First-principles data

| Formula | Symmetry | Case | Functional | Remark | γ_surf [J m⁻²] |
|---|---|---|---|---|---|
| Pt7Ga2Sn | I4/mmm, no. 139 | (100) slab, film thickness 6.1 Å | DFT-r2SCAN | - | 1.64 |
| ordered In0.5Ga0.5F3 | R-3, no. 148 | (11-20) slab, film thickness 12.9 Å | r2SCAN+D3(BJ)-ATM | - | 0.93 |
| Be4CdTe5 | I-4m2 | (100) surface, 8.1 Å film | N12 | doubtful: it includes the strain energy of another functional's geometry | 0.33 |
| CuTa2O6 | P-1 | (001) surface, 17.8 Å film | rMS-RPBEl | not the ground state; doubtful: it includes the strain energy of another functional's geometry | 0.91 |
| AgCd2GaO4 | I-42m, no. 121 | (100) slab, film thickness 7.7 Å | DFT-PBEsol | - | 1.09 |
| MnN | I4/m, no. 87 | (110) slab, film thickness 10.5 Å | MACE-MPA-0 (machine-learned potential) | - | 0.44 |
| Ir8Rh2Co | C2/m, no. 12 | (100) slab, film thickness 13.2 Å | PET-OMat-S (machine-learned potential) | - | 2.71 |
| CaCl2 | P42/mnm, no. 136 | (101) slab, film thickness 3.5 Å | PET-OMAD-S (machine-learned potential) | - | 0.33 |
| ordered In0.8Al0.2N | Cm, no. 8 | (010) slab, film thickness 6.9 Å | DFT (LDA) | doubtful: it includes the strain energy of another functional's geometry | 1.68 |
| ordered Hf0.4Zr0.6N | I4/mmm, no. 139 | (110) slab, film thickness 9.1 Å | PET-MAD-S 1.6 (machine-learned potential) | - | 1.39 |
| Au2GaTe3 | Cc, no. 9 | (010) slab, film thickness 19.7 Å | r2SCAN+SOC | doubtful: it includes the strain energy of another functional's geometry | 0.31 |
| Co2PtCu2 | Immm, no. 71 | (110) slab, film thickness 8.4 Å | optPBE-vdW | doubtful: it includes the strain energy of another functional's geometry | 1.60 |
| Rb2CdSnCl6 | R-3, no. 148 | (10-10) slab, film thickness 6.6 Å | rVV10 | - | 0.26 |
| Y3Ag2Al | P-3m1 | (10-10) surface, 8.7 Å film | r2SCAN+SOC | - | 1.16 |
| RuAl8 | I4/mmm, no. 139 | (001) slab, film thickness 7.8 Å | DFT-HSE06 | doubtful: it includes the strain energy of another functional's geometry | 1.23 |
| PdAuAl4 | P4/mmm, no. 123 | (101) slab, film thickness 3.4 Å | DFT (LDA) | doubtful: it includes the strain energy of another functional's geometry | 1.11 |
| Ta5Mo2 | I4/mmm, no. 139 | (100) slab, film thickness 4.8 Å | PET-OMAD-S (machine-learned potential) | - | 3.07 |
| MgPb3SnS5 | R3m | (11-20) surface, 8.1 Å film | DFT-r2SCAN | doubtful: the cells may differ in a second way, such as a distortion that only some of them made, so their differences needn't come from the stated change | 0.22 |
| Cu6InSn | P-6m2, no. 187 | (11-20) slab, film thickness 13.6 Å | r2SCAN+D3(BJ) | - | 1.57 |
| Y2PtTe | R3m, no. 160 | (11-20) slab, film thickness 8.3 Å | DFT-PBEsol | - | 1.09 |
| CsPdBr3 | C2/m, no. 12 | (010) slab, film thickness 10.7 Å | DFT-PBEsol | - | 0.05 |
| Sc2SbSe | Pnma, no. 62 | (100) slab, film thickness 6.8 Å | DFT-HSE06 | doubtful: it includes the strain energy of another functional's geometry | 1.21 |
| Na4GaI5 | C2/m, no. 12 | (100) slab, film thickness 19.7 Å | SCAN | doubtful: it includes the strain energy of another functional's geometry | 0.30 |
| TiNb2Mo | Fm-3m, no. 225 | (110) slab, film thickness 4.5 Å | PET-OMAD-S (machine-learned potential) | - | 2.17 |
| Ta2Ru | P4/mmm | (110) surface, 4.5 Å film | DFT-HSE06 | doubtful: it includes the strain energy of another functional's geometry | 2.67 |
| ZrPd2Si2 | Cmc21, no. 36 | (010) slab, film thickness 22.4 Å | DFT-PBEsol | - | 2.07 |
| TiNbMoCo | Imm2, no. 44 | (100) slab, film thickness 9.6 Å | DFT-HSE06 | doubtful: it includes the strain energy of another functional's geometry | 2.64 |
| BaNiSb | P213 | (110) surface, 9.7 Å film | HSEsol | doubtful: it includes the strain energy of another functional's geometry | 0.67 |
| NaSnF2Cl | P21/m, no. 11 | (001) slab, film thickness 7.7 Å | DFT (LDA) | doubtful: it includes the strain energy of another functional's geometry | 0.34 |
| PdNi3 | C2/m, no. 12 | (010) slab, film thickness 3.9 Å | DFT-HSE06 | doubtful: it includes the strain energy of another functional's geometry | 1.66 |
| Hf5Fe4Cu | P4/mmm, no. 123 | (101) slab, film thickness 6.1 Å | DFT-PBEsol | - | 2.76 |
| Ti4Ru | R-3m, no. 166 | (10-10) slab, film thickness 6.4 Å | DFT-r2SCAN | - | 2.48 |